SnSeTe, sheet by DFT (r2SCAN) (remark: doubtful) → conduction band minimum below the vacuum level 5.17 eV